Computed values

Q: What does r2SCAN ΔSCF on r2SCAN+rVV10 geometries give for a surface Mo atom (bonded to 10 Mo, and to 2 Si of the adsorbate; 0.1 Å above the adsorbate-free surface's top heavy atom) beside intact adsorbed Si2H6 on bare Mo(110) slab (coverage 0.89 per nm²) (remark: its lab check passed, but had no case like this; partly dissociated, with a bond stretched by over 18%; at best metastable, as a reacted form is lower)?
A: The core-level Mo 3d5/2 binding energy (from the Fermi level, calibrated to one measured line) is 227.67 eV, the core-level Mo 3d5/2 binding-energy shift (relative to the substrate's own line) is -0.22 eV, the initial-state part of the Mo 3d5/2 shift (relative to the substrate's own line) is -0.16 eV and the final-state (screening) part of the Mo 3d5/2 shift (relative to the substrate's own line) is -0.06 eV.